Simulation summary

PtI adsorbed on Si-terminated PtSi(011) (axes b < a < c) was studied in rev-vdW-DF2, where its shortest Pt-Si distance (adsorbate Pt, surface Si) equals 2.30 Å, its shortest platinum-platinum bond from adsorbate to surface equals 2.85 Å and its Pt–I bond length in the adsorbate equals 2.53 Å.